{"compound": "C40 VSi2", "space_group": "P6222, No. 180", "method": "RPBE + Boltzmann transport", "remark": "the same calculation in r2SCAN missed its lab check", "ρa(673 K), phonon-limited [micro-ohm cm]": 143, "ρc(673 K), phonon-limited [micro-ohm cm]": 72.8, "phonon-limited electrical resistivity at 673 K, averaged over directions [micro-ohm cm]": 108}
{"compound": "CaZn5", "space_group": "P6/mmm, No. 191", "method": "PBEsol + Boltzmann transport", "remark": "the same calculation in r2SCAN missed its lab check", "ρa(673 K), phonon-limited [micro-ohm cm]": 32.5, "ρc(673 K), phonon-limited [micro-ohm cm]": 21.9, "phonon-limited electrical resistivity at 673 K, averaged over directions [micro-ohm cm]": 27.9}
{"compound": "Ta2AlC MAX phase", "method": "r²SCAN + Boltzmann transport", "remark": "this method missed its lab check", "ρa(673 K), phonon-limited [micro-ohm cm]": 25.2, "ρc(673 K), phonon-limited [micro-ohm cm]": 135, "phonon-limited electrical resistivity at 673 K, averaged over directions [micro-ohm cm]": 34.6}
{"compound": "HfRuP", "space_group": "P-62m", "method": "r²SCAN + SOC + Boltzmann transport", "remark": "the same calculation in r2SCAN missed its lab check; the phonons aren't converged; the lattice has imaginary phonons at 295 K in one or more functionals; the mean free path is too short for Boltzmann transport to be reliable", "ρa(673 K), phonon-limited [micro-ohm cm]": 1220, "ρc(673 K), phonon-limited [micro-ohm cm]": 240, "phonon-limited electrical resistivity at 673 K, averaged over directions [micro-ohm cm]": 517}
{"compound": "hcp Ca", "method": "r²SCAN + Boltzmann transport", "ρa(673 K), phonon-limited [micro-ohm cm]": 15.7, "ρc(673 K), phonon-limited [micro-ohm cm]": 13.0, "phonon-limited electrical resistivity at 673 K, averaged over directions [micro-ohm cm]": 14.7}
{"compound": "CuS2", "space_group": "Pnnm, No. 58", "method": "r²SCAN + Boltzmann transport", "remark": "this method missed its lab check", "ρa(673 K), phonon-limited [micro-ohm cm]": 40.5, "ρb(673 K), phonon-limited [micro-ohm cm]": 61.5, "ρc(673 K), phonon-limited [micro-ohm cm]": 57.6, "phonon-limited electrical resistivity at 673 K, averaged over directions [micro-ohm cm]": 51.5}
{"compound": "NiAs-type CuSn", "space_group": "P63/mmc", "method": "r²SCAN + Boltzmann transport", "remark": "this method missed its lab check", "ρa(673 K), phonon-limited [micro-ohm cm]": 12.5, "ρc(673 K), phonon-limited [micro-ohm cm]": 16.6, "phonon-limited electrical resistivity at 673 K, averaged over directions [micro-ohm cm]": 13.6}
{"compound": "LaPt", "space_group": "Cmcm, No. 63", "method": "r²SCAN + SOC + Boltzmann transport", "remark": "the same calculation in r2SCAN missed its lab check", "ρa(673 K), phonon-limited [micro-ohm cm]": 49.4, "ρb(673 K), phonon-limited [micro-ohm cm]": 75.6, "ρc(673 K), phonon-limited [micro-ohm cm]": 36.7, "phonon-limited electrical resistivity at 673 K, averaged over directions [micro-ohm cm]": 49.4}
{"compound": "alpha-Ti", "space_group": "P63/mmc, No. 194", "method": "PBEsol + Boltzmann transport", "remark": "the lattice has imaginary phonons at 295 K in one or more functionals; the mean free path is too short for Boltzmann transport to be reliable", "ρa(673 K), phonon-limited [micro-ohm cm]": 112, "ρc(673 K), phonon-limited [micro-ohm cm]": 108, "phonon-limited electrical resistivity at 673 K, averaged over directions [micro-ohm cm]": 111}
{"compound": "hexagonal close-packed Os", "method": "r²SCAN + SOC + Boltzmann transport", "ρa(673 K), phonon-limited [micro-ohm cm]": 22.8, "ρc(673 K), phonon-limited [micro-ohm cm]": 14.9, "phonon-limited electrical resistivity at 673 K, averaged over directions [micro-ohm cm]": 19.3}
{"compound": "Li5Ni3N3", "space_group": "P-62m, No. 189", "method": "r²SCAN + Boltzmann transport", "remark": "this method missed its lab check", "ρa(673 K), phonon-limited [micro-ohm cm]": 144, "ρc(673 K), phonon-limited [micro-ohm cm]": 2.60, "phonon-limited electrical resistivity at 673 K, averaged over directions [micro-ohm cm]": 7.53}
{"compound": "Nb2B3", "space_group": "Cmcm, No. 63", "method": "r²SCAN + SOC + Boltzmann transport", "remark": "the same calculation in r2SCAN missed its lab check", "ρa(673 K), phonon-limited [micro-ohm cm]": 33.1, "ρb(673 K), phonon-limited [micro-ohm cm]": 46.3, "ρc(673 K), phonon-limited [micro-ohm cm]": 25.0, "phonon-limited electrical resistivity at 673 K, averaged over directions [micro-ohm cm]": 32.7}
{"compound": "CrB-type ZrAl", "method": "RPBE + Boltzmann transport", "remark": "the same calculation in r2SCAN missed its lab check", "ρa(673 K), phonon-limited [micro-ohm cm]": 46.8, "ρb(673 K), phonon-limited [micro-ohm cm]": 129, "ρc(673 K), phonon-limited [micro-ohm cm]": 110, "phonon-limited electrical resistivity at 673 K, averaged over directions [micro-ohm cm]": 78.6}
{"compound": "LiIr", "space_group": "P-6m2, No. 187", "method": "r²SCAN + Boltzmann transport", "remark": "this method missed its lab check", "ρa(673 K), phonon-limited [micro-ohm cm]": 15.4, "ρc(673 K), phonon-limited [micro-ohm cm]": 3890, "phonon-limited electrical resistivity at 673 K, averaged over directions [micro-ohm cm]": 23.0}
{"compound": "CaNiN", "space_group": "P42/mmc, No. 131", "method": "PBEsol + Boltzmann transport", "remark": "the same calculation in r2SCAN missed its lab check", "ρa(673 K), phonon-limited [micro-ohm cm]": 7.69, "ρc(673 K), phonon-limited [micro-ohm cm]": 269, "phonon-limited electrical resistivity at 673 K, averaged over directions [micro-ohm cm]": 11.4}
{"compound": "4H-Ag", "space_group": "P63/mmc, No. 194", "method": "r²SCAN + SOC + Boltzmann transport", "ρa(673 K), phonon-limited [micro-ohm cm]": 4.55, "ρc(673 K), phonon-limited [micro-ohm cm]": 4.38, "phonon-limited electrical resistivity at 673 K, averaged over directions [micro-ohm cm]": 4.49}
{"compound": "CaPd5", "space_group": "P6/mmm, No. 191", "method": "r²SCAN + SOC + Boltzmann transport", "remark": "the same calculation in r2SCAN missed its lab check", "ρa(673 K), phonon-limited [micro-ohm cm]": 54.7, "ρc(673 K), phonon-limited [micro-ohm cm]": 40.1, "phonon-limited electrical resistivity at 673 K, averaged over directions [micro-ohm cm]": 48.8}
{"compound": "ZrSi2-type HfSi2", "method": "RPBE + Boltzmann transport", "remark": "the same calculation in r2SCAN missed its lab check", "ρa(673 K), phonon-limited [micro-ohm cm]": 38.5, "ρb(673 K), phonon-limited [micro-ohm cm]": 103, "ρc(673 K), phonon-limited [micro-ohm cm]": 32.5, "phonon-limited electrical resistivity at 673 K, averaged over directions [micro-ohm cm]": 45.2}
{"compound": "CaNi2Si", "space_group": "P63/mmc, No. 194", "method": "PBEsol + Boltzmann transport", "remark": "the same calculation in r2SCAN missed its lab check", "ρa(673 K), phonon-limited [micro-ohm cm]": 19.1, "ρc(673 K), phonon-limited [micro-ohm cm]": 103, "phonon-limited electrical resistivity at 673 K, averaged over directions [micro-ohm cm]": 26.2}
{"compound": "CuAu-type LiBi", "method": "RPBE + Boltzmann transport", "remark": "the same calculation in r2SCAN missed its lab check", "ρa(673 K), phonon-limited [micro-ohm cm]": 23.7, "ρc(673 K), phonon-limited [micro-ohm cm]": 54.5, "phonon-limited electrical resistivity at 673 K, averaged over directions [micro-ohm cm]": 29.2}
{"compound": "NiAs-type NiBi", "method": "r²SCAN + SOC + Boltzmann transport", "remark": "the same calculation in r2SCAN missed its lab check", "ρa(673 K), phonon-limited [micro-ohm cm]": 28.7, "ρc(673 K), phonon-limited [micro-ohm cm]": 38.1, "phonon-limited electrical resistivity at 673 K, averaged over directions [micro-ohm cm]": 31.2}
{"compound": "LuPd2Si2", "space_group": "I4/mmm", "method": "PBEsol + Boltzmann transport", "remark": "the same calculation in r2SCAN missed its lab check", "ρa(673 K), phonon-limited [micro-ohm cm]": 54.5, "ρc(673 K), phonon-limited [micro-ohm cm]": 23.5, "phonon-limited electrical resistivity at 673 K, averaged over directions [micro-ohm cm]": 37.9}
{"compound": "CaPt5", "space_group": "P6/mmm, No. 191", "method": "PBEsol + Boltzmann transport", "remark": "the same calculation in r2SCAN missed its lab check", "ρa(673 K), phonon-limited [micro-ohm cm]": 46.7, "ρc(673 K), phonon-limited [micro-ohm cm]": 30.5, "phonon-limited electrical resistivity at 673 K, averaged over directions [micro-ohm cm]": 39.7}
{"compound": "Ca2Pd3Ge", "space_group": "R-3m, No. 166", "method": "PBEsol + Boltzmann transport", "remark": "the same calculation in r2SCAN missed its lab check", "ρa(673 K), phonon-limited [micro-ohm cm]": 41.8, "ρc(673 K), phonon-limited [micro-ohm cm]": 19.1, "phonon-limited electrical resistivity at 673 K, averaged over directions [micro-ohm cm]": 29.9}
{"compound": "Al8Mo3", "space_group": "C2/m", "method": "RPBE + Boltzmann transport", "remark": "the same calculation in r2SCAN missed its lab check; it has a gap in HSE06, so may be no metal", "intrinsic (phonon) resistivity ρxx along a at 673 K [micro-ohm cm]": 320, "ρyy at 673 K (phonon-limited, along b) [micro-ohm cm]": 728, "electron–phonon-limited resistivity ρzz(673 K) [micro-ohm cm]": 357, "off-diagonal xz component of the phonon-limited resistivity tensor at 673 K [micro-ohm cm]": -98.7, "phonon-limited electrical resistivity at 673 K, averaged over directions [micro-ohm cm]": 382}
{"compound": "hcp Re", "space_group": "P63/mmc", "method": "PBEsol + Boltzmann transport", "remark": "the lattice has imaginary phonons at 295 K in one or more functionals", "ρa(673 K), phonon-limited [micro-ohm cm]": 33.9, "ρc(673 K), phonon-limited [micro-ohm cm]": 23.7, "phonon-limited electrical resistivity at 673 K, averaged over directions [micro-ohm cm]": 29.6}
{"compound": "D022 Al3Nb", "space_group": "I4/mmm", "system": "D022 structure", "method": "RPBE + Boltzmann transport", "remark": "the same calculation in r2SCAN missed its lab check", "ρa(673 K), phonon-limited [micro-ohm cm]": 69.6, "ρc(673 K), phonon-limited [micro-ohm cm]": 41.4, "phonon-limited electrical resistivity at 673 K, averaged over directions [micro-ohm cm]": 56.7}
{"compound": "SrCu2Si2", "space_group": "I4/mmm, No. 139", "method": "r²SCAN + SOC + Boltzmann transport", "remark": "the same calculation in r2SCAN missed its lab check", "ρa(673 K), phonon-limited [micro-ohm cm]": 28.4, "ρc(673 K), phonon-limited [micro-ohm cm]": 19.0, "phonon-limited electrical resistivity at 673 K, averaged over directions [micro-ohm cm]": 24.4}
{"compound": "Zr2Al", "space_group": "I4/mcm, No. 140", "method": "PBEsol + Boltzmann transport", "remark": "the same calculation in r2SCAN missed its lab check; the mean free path is too short for Boltzmann transport to be reliable", "ρa(673 K), phonon-limited [micro-ohm cm]": 140, "ρc(673 K), phonon-limited [micro-ohm cm]": 88.3, "phonon-limited electrical resistivity at 673 K, averaged over directions [micro-ohm cm]": 117}
{"compound": "RhSi", "space_group": "Pnma", "method": "RPBE + Boltzmann transport", "remark": "the same calculation in r2SCAN missed its lab check", "ρa(673 K), phonon-limited [micro-ohm cm]": 579, "ρb(673 K), phonon-limited [micro-ohm cm]": 65.8, "ρc(673 K), phonon-limited [micro-ohm cm]": 182, "phonon-limited electrical resistivity at 673 K, averaged over directions [micro-ohm cm]": 134}
{"compound": "MgNiGe", "space_group": "Pnma, No. 62", "method": "RPBE + Boltzmann transport", "remark": "the same calculation in r2SCAN missed its lab check", "ρa(673 K), phonon-limited [micro-ohm cm]": 79.4, "ρb(673 K), phonon-limited [micro-ohm cm]": 33.5, "ρc(673 K), phonon-limited [micro-ohm cm]": 45.5, "phonon-limited electrical resistivity at 673 K, averaged over directions [micro-ohm cm]": 46.6}
{"compound": "Nb2AlC MAX phase", "method": "PBEsol + Boltzmann transport", "remark": "the same calculation in r2SCAN missed its lab check", "ρa(673 K), phonon-limited [micro-ohm cm]": 30.1, "ρc(673 K), phonon-limited [micro-ohm cm]": 135, "phonon-limited electrical resistivity at 673 K, averaged over directions [micro-ohm cm]": 40.7}